crystal  space group  system  measured  method  remark  result
D022 TiAl3  I4/mmm  neutral Ti vacancy, 36-atom cell, Al-rich  -  PET-OMAD-S (machine-learned potential)  -  formation energy E_f 0.72 eV
Cu3VSe3S  R3m  -  -  DFT (PBE)  -  volumetric mass density 4.846 g/cm^3; average distance from each atom to its closest neighbor 2.300 Å; lattice parameter a 7.835 Å; length of lattice vector c 9.874 Å; average bond length from S to its 4 closest atoms 2.271 Å; average bond length from Se to its 4 closest atoms 2.413 Å
tungsten sulfoselenide  C2/m  two-dimensional (2D) nanosheet, layer count 4  -  PBE+D3(BJ)  -  cleaving energy 0.58 J/m^2
CsCl-type RbBr  Pm-3m  -  RbBr (cubic, Fm-3m): density 3.35 g/cm³ (298 K)  DFT (PBEsol)  -  lattice parameter a 4.085 Å; volumetric mass density 4.028 g/cm^3; average distance from each atom to its closest neighbor 3.538 Å; minimum atomic pair distance r_min 3.538 Å
InBP2  R3m  -  -  PET-MAD-S 1.6 (machine-learned potential)  -  elastic constant C44 49.13 GPa; ν (Hill average) 0.264; hardness (Vickers, empirical estimate) 7.476 GPa; polycrystalline longitudinal elastic wave velocity v_l 5.998 km s⁻¹; polycrystalline shear wave velocity 3.398 km s⁻¹; Debye temperature from elastic wave velocities 428.0 K
In2AlAs2Sb  P3m1  germanium dopant on an antimony site (Ge_Sb), 1 of 4 replaced  -  HSEsol  doubtful  total spin magnetic moment of the cell 0.000 μB; largest on-site spin moment 0.000 μB
metallic lead  -  (0001) slab, t ≈ 12 Å, outermost Pb atoms replaced with Li  -  DFT (PBE)  -  vacuum work function 3.19 eV
HfTa3 intermetallic  Cmmm  (010)-oriented surface, film thickness 9.5 Å  -  DFT (PBEsol)  -  calculated energy band gap 0.00 eV
(11-20) NaCoOTe surface  R3m  film thickness 4.9 Å  -  DFT (r2SCAN)  doubtful: the cells may differ in a second way, such as a distortion that only some of them made, so their differences needn't come from the stated change  EA 3.79 eV
tarbuttite (HZn2PO5)  -  copper dopant on a zinc site (Cu_Zn) (site 1 of 2), 1 of 8 replaced  -  DFT (PBEsol)  -  total spin magnetic moment of the cell 1 μB; largest on-site spin moment 0.631 μB
lutetium nickel borocarbide  I4/mmm  -  -  DFT (r2SCAN)  -  DOS within ~0.2 eV of E_F 0.473 states/eV per atom
WRu3O8 (tungsten ruthenium oxide)  Pmmm  neutral oxygen monovacancy (V_O) (site 2 of 4), 24-atom simulation cell  -  DFT (r2SCAN)  doubtful: the cells may differ in a second way, such as a distortion that only some of them made, so their differences needn't come from the stated change  maximum atomic displacement in the host lattice 0.153 Å
gallium(III) phosphide  -  -  band gap 2.24 eV (p-type)  DFT (r2SCAN)  -  calculated energy band gap 1.87 eV
TaMoSe4 (tantalum molybdenum selenide)  -  neutral molybdenum monovacancy (V_Mo) in a sheet, 36-atom simulation cell  -  DFT (r2SCAN)  -  DOS within ~0.4 eV of E_F 0.473 states/eV per atom
calcium telluride  -  (110) slab, t ≈ 9 Å, outermost Ca atoms replaced with Mg  -  hybrid DFT (HSE06)  -  calculated smallest direct gap 1.622 eV
Pb2SSe  C2/m  (010) surface, 8.4 Å film  -  DFT (PBEsol)  -  EA 3.41 eV